First-principles data

DFT-r2SCAN run on amorphous InGaZnO_x (In/Ga/Zn molar ratio 4/1/1), Zn atom (neighbours O at 1.90, 1.96, 2.03 and 2.16 Å; nearest metal Zn at 3.04 Å; 4.82 Å from the defect) at an O vacancy (charge +1; the missing O was bonded to 2 In and 1 Ga; nearest metals In at 1.5 Å, Ga at 2.6 Å, In at 2.7 Å, Zn at 3.2 Å and In at 4.7 Å) (remark: a learned potential made the glass; this form is never the stable one in HSE06) finished: integrated s spin density within the atom's PAW sphere = 0.003 electrons, spin-up minus spin-down p occupancy of the atom's PAW sphere = 0.002 electrons, d contribution to the atomic spin moment inside the PAW sphere = 0.000 electrons
DFT-HSE06 run on hexagonal GeO2, diffusion of the F_O-V_O complex, path: the lowest for long-range travel, charge +1 (remark: a rival form or path lies close; not checked against measurements) finished: lowest principal component of the activation elastic dipole tensor, transition state minus the orientation average of the ground state (positive if the crystal expands) = -8.7 eV, intermediate principal value of the saddle-point elastic dipole tensor relative to the orientation-averaged ground state (positive = expansive) = -0.8 eV, largest principal value of the saddle-point elastic dipole tensor relative to the orientationally averaged ground-state dipole tensor (positive for lattice expansion) = 1.0 eV
rev-vdW-DF2 run on CH3CH2CH2C/Ir(111) finished: smallest bond length between C of the adsorbate and Ir of the surface = 2.03 Å, longest carbon-carbon bond length in the adsorbate = 1.54 Å
CCSD(T)//ωB97X-D3(BJ) run on gas-phase ion-pair formation e⁻ + SnMe2(OH)2 → SnMe2(OH)⁺ + OH⁻ + e⁻ (remark: not checked against measurements) finished: 0 K thermochemical limit for the reaction = 9.01 eV
rev-vdW-DF2 run on Si(001)-(2×1) slab with the remaining surface sites passivated by hydrogen, band of the antisymmetric Si-H stretch of SiH3 bonded to Si (4 modes per cell) at the reacting site after the step Si2H6(g) → SiH3* + SiH3* (at the two atoms of one dimer (bare Si and bare Si)), cell area 2.4 nm² (remark: the product may have lower forms) finished: intensity-weighted band centre (harmonic) = 2143 cm-1
DFT-r2SCAN run on O vacancy defect near the interface of an amorphous Al2O3 film with a β-Ga2O3(-201) substrate, 1.4 Å into the amorphous Al2O3 from interface 1, total charge +1, reaction: H in the O vacancy → the vacancy + H on a nearby anion (remark: one path at one site in one model; not checked against measurements) finished: forward energy barrier = 2.90 eV
DFT-r2SCAN run on gallium zinc oxide (amorphous, 2 Ga per 1 Zn), O atom (bonded to 2 Ga and 1 Zn; 3.53 Å from the defect) at interstitial H (charge -1; as H on metal; nearest metals Ga at 1.6 Å, Ga at 2.1 Å, Ga at 2.9 Å, Zn at 3.1 Å and Zn at 3.2 Å) (remark: not checked against measurements; a learned potential made the glass; usually not the lowest form at this charge; includes a lasting rearrangement of the glass; without the cell's charged background, about 0.2 eV higher per unit of positive charge; with the core hole its sign may differ) finished: initial-state ΔBE(O 1s) vs. the O mean in the defect-free film = -0.41 eV, initial-state chemical shift of the O 1s XPS binding energy from the same atom's defect-free value = 0.09 eV
a mean-field microkinetic model on rev-vdW-DF2 (worse than guessing on published processes) run on thermal ALD of Rh on Rh(211) from Rh(acac)(CO)2, then O2, then H2, doses: 10 Pa for 2 s then 100 Pa for 10 s then 100 Pa for 10 s, with 5 s purges, acac: acetylacetonate (remark: this model missed its lab check; every site acts as a step edge in the model; the precursor already loosens a ligand as it lands; the model has no sink for the precursor's carbon, so any that stays limits growth; saturation is unsure, as dense layers rebuild the surface; the precursor may go on decomposing, so the real window may end far lower; the film may be impure) finished: T_low of the atomic layer deposition window, scanned from 50 to 400 °C = 75 °C
HISS run on low quartz (SiO2), substitutional hafnium impurity at the silicon site neighboring interstitial hydrogen, N↑ − N↓ equivalent to 1 μB at q = 0 and 0 μB at q = -1, higher-lying local minimum at q = -1 (remark: one charge is never the lowest (negative U); such values missed their lab check) finished: structural relaxation energy of the q = 0 state from the atomic positions of the q = -1 state = 2.06 eV, structural relaxation energy of the q = -1 state from the atomic positions of the q = 0 state = 2.25 eV
rev-vdW-DF2//r2SCAN+rVV10 run on bare tungsten(110), reaction [S]* + Hf(NMe2)4 → NMe2* + [S]Hf(NMe2)3* (Hf(NMe2)4 = tetrakis(dimethylamido)hafnium) at a full inhibitor layer of butanethiol (bound by BuSH → C4H9* + S* + ½ H2; 2.7 per nm²), 1.48 nm² supercell (remark: not checked against measurements; the separated products may be too high) finished: net reaction energy with reactants and products at infinite separation = 3.53 eV
HSE06 on r2SCAN+rVV10 geometries run on wurtzite GaN alloyed with Mg and Zr at 4.17% and 4.17% of the cation sites, respectively, zero external stress, single Ga44Mg2Zr2N48 SQS cell, concerted ferroelectric switching via layered hexagonal geometry finished: computed band gap (at the transition state) = 2.68 eV
HSE06+rVV10 on r2SCAN+rVV10 geometries run on Ni/1H-WSe2 free-standing monolayer with two adjacent top-face Se monovacancies (one Ni atom), adsorbed from above, 79-atom sheet supercell finished: HOMO level, with the atom-side vacuum level as zero = -5.52 eV, lowest unoccupied level relative to vacuum on the atom side = -3.98 eV
TASK on r2SCAN geometries run on bulk GaN (P63mc) in which germanium occupies 6.25% of the nitrogen positions (impurity density 2.7×10²¹ cm⁻³), periodically repeated neutral dopants, lattice constants fixed at the undoped r2SCAN values, no SOC (remark: not checked against measurements; the valence band edge is ill-defined) finished: computed mean energy of the minority-spin Ge p level in the gap (above the valence band edge) = 0.62 eV, computed bottom of the minority-spin Ge p level in the gap (above the valence band edge) = -0.27 eV, computed top of the minority-spin Ge p level in the gap (above the valence band edge) = 1.12 eV, filling of the minority-spin Ge p level in the gap = 100 %, share on Ge of the minority-spin Ge p level in the gap = 31 %
LAK on r2SCAN geometries run on InGaZnO4 in the amorphous state, Ga atom (with a share of the trapped electrons; neighbours O at 1.88, 1.89 and 1.91 Å; nearest metal In at 2.79 Å; 3.29 Å from the defect) at interstitial H (charge -1; as a hydroxyl; nearest metals Ga at 2.6 Å, Zn at 2.6 Å, Zn at 2.8 Å, In at 2.9 Å and In at 3.1 Å) (remark: such values missed their lab check; a learned potential made the glass; metals trap two of the electrons, and in HSE06 such forms are almost never as stable as charge +1) finished: nuclear quadrupole coupling constant C_Q of ⁷¹Ga = -19.6 MHz, electric-field-gradient (EFG) asymmetry η = 0.64
DFT (LDA) run on BiScO3 perovskite, single-domain R3c phase at 0 K, strain fixed at the stress-free geometry, pseudocubic a ≤ b ≤ c (remark: not checked against measurements; the cell is polar, so this may be a frozen ferroelectric's response) finished: static k-value in the a direction = 40.0, static dielectric constant along b = 40.1, static dielectric constant along c = 40.1
r2SCAN+rVV10//rev-vdW-DF2 run on isomerization of the cyclic adsorbate cyclo[C(CC)CCCHCHCH]* to ring-opened CCHCHCHC(C)CC* on Mo(321) (remark: the same calculation in rev-vdW-DF2 missed its lab check) finished: energy barrier for the surface reaction from the adsorbed initial state = 0.86 eV
B2GP-PLYP-D3(BJ)//ωB97X-D3(BJ) run on gas-phase ion-pair formation e⁻ + MoPhCl5 → MoPhCl4⁺ (rearranged) + Cl⁻ + e⁻ (remark: not checked against measurements) finished: 0 K thermochemical limit for the reaction = 5.75 eV
ωB97M-V/SMD//B3LYP-D4 run on the fourth intermediate in the aqueous cleavage of the Si-N bond of Si(NH2)3-NHSi(OH)3 (a cluster model of silicon nitride) by water, 3 further explicit waters, in pure water, associative path; at this point: adduct finished: WBI of the Si–N bond to the leaving group = 0.42, intrinsic atomic orbital (IAO) charge on the Si center = 1.72 e, leaving N atom charge (IAO) = -0.96 e, WBI of the newly formed Si–O bond = 0.96
r2SCAN+rVV10 run on wurtzite-type AlN(0001) capacitor with Ti-terminated TiN(111) electrodes at zero bias, 12-cation-layer monodomain film, abrupt interfaces, NaCl-type TiN strained to match (remark: not checked against measurements) finished: zero-field OOP polarization of the mid-film geometry (layered-hexagonal ref.) = 135.8 μC/cm2, strain normal to the interface at the film's mid-thickness, taking bulk with the same in-plane lattice as zero = 0.0 %, bulk value of the average out-of-plane cation–anion polar shift = 0.59 Å
DFT-PBEsol run on substitutional Al on the Ni site at the Σ5(310)[001] symmetric tilt grain boundary of CsCl-type NiAl, number of solute atoms per unit GB area = 1.29 nm⁻² (remark: not checked against measurements) finished: segregation energy at the most favourable site relative to the corresponding bulk NiAl site, negative if bound = -1.00 eV
rev-vdW-DF2 run on CH3NCH2 on a tetragonal MoSi2(110) surface terminated by both Mo and Si atoms (remark: this method missed its lab check on binding energies) finished: harmonic ΔG_ads at 200 °C, 10 Pa = -0.76 eV, harmonic ΔG_ads at 300 °C, 10 Pa = -0.47 eV, harmonic ΔG_ads at 400 °C, 10 Pa = -0.19 eV
ωB97M-V//r2SCAN+rVV10 run on adsorbate-free monoclinic HfO2(-111), reaction SiMe2(NMe2)2 → SiMe2(NMe2)* + NMe2* (dissociative adsorption), 1.31 nm² surface cell (remark: r2SCAN+rVV10 missed its lab check on barriers; the saddle may be that of another motion) finished: activation energy with respect to the adsorbed reactant = 0.40 eV, ETS relative to separated reactants = -1.77 eV, activation energy of the reverse reaction = 0.42 eV, overall kinetic barrier (largest cumulative energy climb between any state and a later one) = 0.40 eV
r2SCAN+rVV10 run on bare Cu(111), surface Cu atom (bonded to 9 Cu, and to Sn of the adsorbate; 0.1 Å below the adsorbate-free surface's top heavy atom) beside reacted SnI4 (split into I2Sn (on Cu) and 2 × I (on Cu)), coverage 1.14 per nm² (remark: other products may be lower) finished: minimum bond distance r_min(Cu–Cu) = 2.43 Å, longest Cu-Cu bond distance = 2.53 Å, distance from surface Cu to the bonded Sn atom of the adsorbate = 2.58 Å
LC-ωPBE-D3(BJ)/SMD//B3LYP-D4 with no outer waters run on complexation of aqueous Sn(OH)4(H2O)2 by C2H8O7P2 to form Sn(C2H6O7P2)(OH)2(H2O)2 plus 2 H2O, ligand, in any protonation state: 1-hydroxyethane-1,1-diphosphonate (remark: not checked against measurements, and ωB97M-V/SMD's mean absolute error on binding constants is 8.1 log units) finished: log10 equilibrium constant (25 °C) = 16.8